Q: What does r2SCAN+rVV10 with HSE06 band edges give for F on S's site in AsSF (space group P21/m)?
A: The (+/0) level relative to the valence band maximum is 0.83 eV, the (+/0) level's depth below the conduction band minimum is 2.62 eV, the (0/-) level relative to the valence band maximum is 2.08 eV and the (0/-) level's depth below the conduction band minimum is 1.36 eV.

Q: What does DD-RSH-CAM give for the point defect Sn_Bi in BiCsF₆ (space group R3̄) (remark: further charges may be stable)?
A: The (0/-) level relative to the valence band maximum is 4.86 eV and the (0/-) level's depth below the conduction band minimum is 4.20 eV.

Task: estimate the HSE06 result for the point defect Nb_Mo in MoAl₂O₆ (space group P4₂/mnm) (remark: further charges may be stable).
Answer: (0/-) level relative to the valence band maximum 0.30 eV and (0/-) level's depth below the conduction band minimum 1.90 eV

Q: What does r2SCAN with HSE06 band edges give for the point defect O_As in BeSiAsP (space group Cc)?
A: The (+/0) level relative to the valence band maximum is 1.18 eV, the (+/0) level's depth below the conduction band minimum is 0.53 eV, the (0/-) level relative to the valence band maximum is 1.28 eV and the (0/-) level's depth below the conduction band minimum is 0.43 eV.

Q: What does r2SCAN with HSE06 band edges give for the point defect Oᵢ in BaMg₃C₄O₁₂ (space group R32) (remark: further charges may be stable)?
A: The (0/-) level relative to the valence band maximum is 2.54 eV, the (0/-) level's depth below the conduction band minimum is 4.27 eV, the (-/2-) level relative to the valence band maximum is 3.05 eV and the (-/2-) level's depth below the conduction band minimum is 3.76 eV.

Q: What does HSE06 give for the point defect Sn_S in SnS₂ (space group R3̄m) (crystallographic site 6c, frac. coords. [0, 0, 0.36]) (remark: further charges may be stable)?
A: The (4+/0) level relative to the valence band maximum is 1.85 eV and the (4+/0) level's depth below the conduction band minimum is 0.42 eV.

Task: estimate the r2SCAN+rVV10 with HSE06 band edges result for the point defect Nb_Sn in chalcopyrite SnZnSb₂.
Answer: (0/-) level relative to the valence band maximum 0.20 eV and (0/-) level's depth below the conduction band minimum 0.37 eV

Q: What does HSE06 give for the point defect Ho_Y in ZnYPO (space group R3̄m) (remark: 4f levels left out)?
A: The (0/-) level relative to the valence band maximum is 2.02 eV and the (0/-) level's depth below the conduction band minimum is 0.02 eV.

Task: estimate the r2SCAN with HSE06 band edges result for the point defect Hᵢ in Ca₃AsN (space group Pnma).
Answer: (+/-) level relative to the valence band maximum 1.25 eV and (+/-) level's depth below the conduction band minimum 0.46 eV

Q: What does r2SCAN with HSE06 band edges give for the point defect V_Sr in brownmillerite In₂Sr₂O₅ (remark: further charges may be stable)?
A: The (-/2-) level relative to the valence band maximum is 0.59 eV and the (-/2-) level's depth below the conduction band minimum is 1.72 eV.

Task: estimate the HSE06 result for the point defect N_O in hexagonal La₂O₃ (space group P3̄m1) (remark: the host may rearrange around N_O(+5); N_O(+5) may not be converged; N_O(+4) may not be converged).
Answer: (5+/4+) level relative to the valence band maximum 1.08 eV and (5+/4+) level's depth below the conduction band minimum 4.23 eV

Q: What does HSE06 give for the point defect Mg_Lu in Lu₃B₅O₁₂ (space group Pmna) (8i site at (0.14, 0.0, 0.31)) (remark: further charges may be stable)?
A: The (0/-) level relative to the valence band maximum is 0.64 eV and the (0/-) level's depth below the conduction band minimum is 6.53 eV.

Q: What does r2SCAN with HSE06 band edges give for O on As's site in Be2Si2AsP3 (space group C2)?
A: The (+/0) level relative to the valence band maximum is 1.34 eV, the (+/0) level's depth below the conduction band minimum is 0.34 eV, the (0/-) level relative to the valence band maximum is 1.45 eV and the (0/-) level's depth below the conduction band minimum is 0.23 eV.

Q: What does r2SCAN with HSE06 band edges give for As vacancy in Mg3As2 (space group Ia-3) (site 8a at 0 0 0)?
A: The (3+/2+) level relative to the valence band maximum is 0.38 eV, the (3+/2+) level's depth below the conduction band minimum is 1.67 eV, the (2+/+) level relative to the valence band maximum is 0.56 eV, the (2+/+) level's depth below the conduction band minimum is 1.49 eV, the (+/0) level relative to the valence band maximum is 1.88 eV and the (+/0) level's depth below the conduction band minimum is 0.17 eV.

Q: What does r2SCAN+rVV10 with HSE06 band edges give for the point defect Te_As in BaGe₂As₂ (space group P4₂mc)?
A: The (+/0) level relative to the valence band maximum is 0.69 eV and the (+/0) level's depth below the conduction band minimum is 0.01 eV.

Q: What does DD-RSH-CAM give for the point defect Oᵢ in BiO₄I (space group Pca2₁)?
A: The (2+/+) level relative to the valence band maximum is 0.81 eV, the (2+/+) level's depth below the conduction band minimum is 3.42 eV, the (+/0) level relative to the valence band maximum is 1.67 eV, the (+/0) level's depth below the conduction band minimum is 2.55 eV, the (0/2-) level relative to the valence band maximum is 2.38 eV and the (0/2-) level's depth below the conduction band minimum is 1.85 eV.

Q: What does HSE06 give for the point defect V_O in ZrSi₂O₆ (space group C2/c) (Wyck. 8f, x/a = 0.14, y/b = 0.5, z/c = 0.96) (remark: further charges may be stable)?
A: The (2+/0) level relative to the valence band maximum is 3.90 eV, the (2+/0) level's depth below the conduction band minimum is 2.88 eV, the (0/-) level relative to the valence band maximum is 6.33 eV and the (0/-) level's depth below the conduction band minimum is 0.46 eV.

Q: What does PBE0 give for the Ge_Zr–Mg_Zr complex in baddeleyite (ZrO₂) (remark: the host may rearrange around Ge_Zr–Mg_Zr(0))?
A: The (0/2-) level relative to the valence band maximum is 1.98 eV.

Task: estimate the HSE06 result for the point defect Auᵢ in GaAuS₂ (space group Cc).
Answer: (+/-) level relative to the valence band maximum 1.61 eV and (+/-) level's depth below the conduction band minimum 0.53 eV

Task: estimate the HSE06 result for the point defect N_Se in CuLa₃GeSe₇ (space group P6₃) (crystallographic site 6c, frac. coords. [0.1, 0.58, 0.26]).
Answer: (+/-) level relative to the valence band maximum 0.47 eV and (+/-) level's depth below the conduction band minimum 1.68 eV

Q: What does HSE06 give for the point defect Hᵢ in CaAl₂O₇B₂ (space group R3̄c)?
A: The (+/-) level relative to the valence band maximum is 4.13 eV and the (+/-) level's depth below the conduction band minimum is 2.46 eV.

Task: estimate the PBE0 result for the F_O–V_O complex in quartz-type GeO₂ (remark: F_O–v_O(+3) may not be converged).
Answer: (3+/+) level relative to the valence band maximum 2.49 eV

Q: What does r2SCAN with HSE06 band edges give for the point defect Nᵢ in BeGeN₂ (space group Pna2₁)?
A: The (-/3-) level relative to the valence band maximum is 4.79 eV and the (-/3-) level's depth below the conduction band minimum is 0.23 eV.

Task: estimate the r2SCAN with HSE06 band edges result for the point defect Mg_Ag in MgAg₂SiS₄ (space group I4̄) (2a (0, 0, 0)).
Answer: (+/0) level relative to the valence band maximum 2.87 eV and (+/0) level's depth below the conduction band minimum 0.06 eV